Calculated properties

pristine am-Al₂O₃ surface, surface Al atom (bonded to 4 O; 2.2 Å below the adsorbate-free surface's top heavy atom) beside intact adsorbed pyridine, coverage 0.90 × 10¹⁴ cm⁻²
functional: PBEsol ΔSCF on r²SCAN+rVV10 geometries
remark: one small patch, and a learned potential made the glass; its calibration, in a metal, may not carry over; a bond of the surface opens
Al 2p3/2 core-level binding energy (CLBE, from the surface's pre-adsorption vacuum level, aligned to one measured peak): 80.13 eV

bare Al(111) slab, surface Al atom (bonded to H and 9 Al; level with the adsorbate-free surface's top heavy atom) beside the adsorbed product of the step OMe* → H2C=O* + H* (earlier: OMe is adsorbed alone), coverage 0.91 × 10¹⁴ cm⁻²
functional: r²SCAN ΔSCF on r²SCAN+rVV10 geometries
remark: its lab check passed, but had no case like this; the product may have lower forms
Al 2p3/2 core-level binding energy (CLBE, Fermi-level reference, aligned to one measured peak): 72.76 eV
aluminum 2p3/2 core-electron binding energy shift (ΔCEBE) from the same level in the substrate: 0.11 eV
Al 2p3/2 XPS shift due to initial-state effects, measured from the substrate's own peak: 0.17 eV
ΔBE_final(Al 2p3/2) vs. substrate peak: -0.06 eV

bare Mo(110), Al atom (in CH3Al; bonded to C, and to 4 Mo of the surface) of reacted AlMeCl2 (split into CH3Al (on Mo) and 2 × Cl (on Mo)), coverage 0.89 per nm²
functional: r²SCAN ΔSCF on r²SCAN+rVV10 geometries
remark: its lab check passed, but had no case like this; its calibration, in a metal, may not carry over; other products may be lower
Al 2p3/2 core-level binding energy (CLBE, Fermi-level reference, aligned to one measured peak): 71.93 eV

α-cristobalite SiO₂(101) slab with single (Q3) silanols at a coverage of 4.9 nm⁻², Al atom (in CH6AlN2; bonded to N and C, and to 2 O of the surface) of the adsorbed product of the step O-AlMe2* + N2H4 → O-AlMe(NHNH2)* + CH4 (earlier: AlMe3 monomer binds at O-H and loses Me as CH4), coverage 0.61 × 10¹⁴ cm⁻²
functional: PBEsol ΔSCF on r²SCAN+rVV10 geometries
remark: its lab check passed, but had no case like this; its calibration, in a metal, may not carry over; the product may have lower forms
Al 2p3/2 core-level binding energy (CLBE, from the surface's pre-adsorption vacuum level, aligned to one measured peak): 79.45 eV

bare β-Si3N4(0001), Al atom (in C4H10AlO; bonded to O and C, and to 3 N of the surface) of the adsorbed product of the step AlMe2(OiPr) → AlMe(OiPr)* + Me*, coverage 0.67 per nm²
functional: r²SCAN ΔSCF on r²SCAN+rVV10 geometries
remark: its lab check passed, but had no case like this; the surface is metastable, as it has a lower form; its calibration, in a metal, may not carry over; the product may have lower forms
Al 2p3/2 core-level binding energy (CLBE, from the surface's pre-adsorption vacuum level, aligned to one measured peak): 79.90 eV